Computed values

When tetragonal CaPbTi2O6 (P4/mmm) is calculated with PET-OMat-S (machine-learned potential), the average volume per atom is 12.1 Å3/atom.

We ran DFT-PBEsol on Pt2Pd3Ge2Si3 (P3m1) (at 2.5 GPa) and found that its average volume per atom is 16.3 Å3/atom.

When orthorhombic ZrPtSi4 (Amm2) is calculated with PET-OMat-S (machine-learned potential) (remark: doubtful: it relaxed to a cell whose proportions differ from the given one's by over 8%), the average volume per atom is 15.6 Å3/atom.

When orthorhombic Mg2ZnO3 (Immm) ((001) biaxial strain, ε = +3%) is calculated with DFT-PBE, the electron effective mass m* is 0.28 m₀.

We ran PBE+D3(BJ) on AuAlSSe (Pmm2) and found that its E_form is -0.30 eV atom⁻¹.

When PtTe2 (P-3m1) (+2% uniaxial strain along [0001]) is calculated with r²SCAN+D3(BJ), the average transverse strain is -0.282 %.

We ran DFT-PBEsol on rock-salt titanium nitride (Fm-3m) (at a pressure of 10 GPa) and found that its average DOS within approximately ±0.2 eV of the Fermi level is 0.402 states/eV per atom and its ⟨v_F⟩ is 7.332 10⁵ m/s.

When CdZnS2 (P3m1) (-4.5% biaxial strain in the (0001) plane) is calculated with DFT-PBE, the out-of-plane strain normal to (0001) is 3.156 %.